DFT results

Within transition-state theory on r2SCAN+rVV10, the reaction Si-O + H2S → Si-SH + H-O of one molecule with one Si-O bond in amorphous organosilicate dielectric (SiCOH) with a CH2 bridge fraction of 0.25 (model composition Si32C16O48H32) (one representative site, d(Si–O) = 1.62 Å, ∠Si–O–Si = 136°, attacked Si bound to 4 O, leaving O to 2 Si) (remark: not checked against measurements; the glass is a bond-switching model; may be several orders of magnitude too high; leaves out any barrier to the bond's final parting; no tunnelling or back reaction) is found to have a log₁₀ of the elementary-step rate constant in s⁻¹ once the molecule has reached the bond, at 25 °C of -19.8 and a log10 of the rate in s⁻¹, normalized per bond, at the equilibrium gas loading for 1 bar and 25 °C of -35.5.
BH3* dissociation to BH2* + H* on O/Mo(110) with 10.7 O atoms/nm² (periodic surface cell of 1.12 square nanometres) was studied in optB88-vdW//rev-vdW-DF2 (remark: the same calculation in rev-vdW-DF2 missed its lab check on clean surfaces' barriers; the layer rearranges into a higher form than its reference, and a lower one may exist; the layer has a lower arrangement that the search missed), where its activation energy from the adsorbed reactant equals 0.17 eV.
An O atom (bonded to 4 In; 3.09 Å from the defect) at interstitial H (charge -1; as a hydroxyl; nearest metals In at 2.7 Å, In at 2.7 Å, In at 2.9 Å, In at 3.3 Å and In at 3.3 Å) in a-InZnO (In:Zn = 5:1) was studied in r2SCAN meta-GGA (remark: such values missed their lab check; a learned potential made the glass; metals trap two of the electrons, and in HSE06 such forms are almost never as stable as charge +1; includes a lasting rearrangement of the glass), where its ¹⁷O QCC (C_Q) equals 2.46 MHz and its electric-field-gradient (EFG) asymmetry η equals 0.53.
Within rev-vdW-DF2, inward diffusion of chlorine at the Si-terminated (021) surface of C49 TiSi2 (axes a < c < b, 1.2 Cl atoms/nm², from its most stable site on the surface to that up to 2.37 Å deep) (remark: not checked against measurements; the real surface would probably be partly covered by its own adatoms; the saddle leads to a state with a displaced host atom) is found to have an overall electronic energy barrier (w/o ZPVE) of 6.52 eV, a ZPE correction to Ea of 0.01 eV and a rate prefactor ν at 300 °C of 1.5e+12 s⁻¹.
Mn at the Ir(111)/3C-SiC(111) coincidence interface with Si-terminated SiC (areal solute density 1/0.77 nm⁻², commensurate 4:3 surface cells, θ = 30°, ε(SiC) = 1.9%, 1.9%) was studied in RPBE (remark: the same calculation in r2SCAN missed its lab check; an idealized interface, with no sites tried inside the SiC; the conductor would break within itself first), where its change in Griffith work of interfacial separation per solute atom (Rice-Wang, negative if embrittling), solute on the iridium fracture surface equals -0.05 eV.
Within r2SCAN+rVV10, PH3(ads) on diamond(111) with one C–H bond per topmost C atom (molecular adsorbate, areal density 1.14 nm⁻²) is found to have an adsorbate net charge from Bader analysis of -0.01 e and a ΔE_vac on adsorption of -0.05 eV.
Within PBEsol on HSE06 geometries, Hf on Y's site next to Zr on Y's site in cubic Y2O3 (Ia-3) (charge +1, spin 1/2, on the Y site with 6 O at a mean 2.28 Å and the Y site with 6 O at a mean 2.28 Å, about C1 symmetry, nucleus: Zr with 6 O at 2.11 to 2.26 Å, part of the defect and with the most spin) (remark: hardly checked against measurements for such a metal; the orbital term is left out, and may be large; the isotropic part lacks core polarization) is found to have a ⁹¹Zr anisotropic hyperfine coupling constant b (A∥ = a + 2b) of -10.2 MHz.
An O atom (bonded to 1 In and 3 Zn; 3.64 Å from the defect) at interstitial H (charge -1; as a hydroxyl; nearest metals Zn at 2.3 Å, In at 2.4 Å, Zn at 2.5 Å, Zn at 2.6 Å and In at 3.1 Å) in a-InZnO (In:Zn = 1:2) was studied in r2SCAN meta-GGA (remark: not checked against measurements; a learned potential made the glass; it may ionize in a larger cell; metals trap two of the electrons, and in HSE06 such forms are almost never as stable as charge +1; includes a lasting rearrangement of the glass; without the cell's charged background, about 0.2 eV higher per unit of positive charge; with the core hole its sign may differ), where its ΔEB(O 1s, initial state) with respect to the pristine-film O average equals 0.07 eV and its initial-state O 1s core-level shift (CLS) from the same atom's binding energy in the pristine structure equals 0.24 eV.